## Na5HF4 in C2/m, No. 12
DFT (r2SCAN) results
electron effective mass: 0.71 m_0

## Ag8Sn3 in C2/m, Al substituting for Sn (next to 11 Ag and 1 Sn), 1 in 9
r²SCAN+SOC results
DOS within ~0.4 eV of EF: 0.288 states/eV per atom